DFT results

crystal & case & theory & remark & result \\
\hline
cubic boron nitride & substitutional Mg on the B site neighboring an interstitial H atom, charge 0, atom: Mg with 4 N at 1.82 to 1.84 Å, part of the defect & r2SCAN ΔSCF & such values missed their lab check, which had only other elements; the frozen core may make Mg's shifts 10 to 20% too large & Mg 2p BE shift referenced to the magnesium-on-boron defect with charge -1 1.43 eV; initial-state Mg 2p binding-energy shift with respect to the Mg_B defect with charge -1 1.38 eV; final-state component of the Mg 2p CLS (vs. Mg_B with q = -1) 0.05 eV \\
clean HfN(100) surface after uptake of 1.2 F atoms/nm² & 0.81 nm² surface cell & r2SCAN+rVV10 & - & electron work function 2.98 eV; Δφ vs. the unmodified surface 0.53 eV \\